At the LDA level, Mg4In2N (I41/amd) shows a DOS near EF (about ±0.4 eV) of 0.183 states/eV per atom.

According to PET-OMat-S (machine-learned potential), tetragonal Fe₅Pt₄Pd (P4/mmm) has a bulk modulus B of 167 GPa.

According to r²SCAN, hexagonal Nb₄InC₂P (P-6m2) has a calculated bandgap energy of 0.00 eV.

At the PBEsol+U level, the (110) surface plane of monoclinic Y₂NiF₈ (C2/m) (11.0 Å film) shows an IP of 6.78 eV.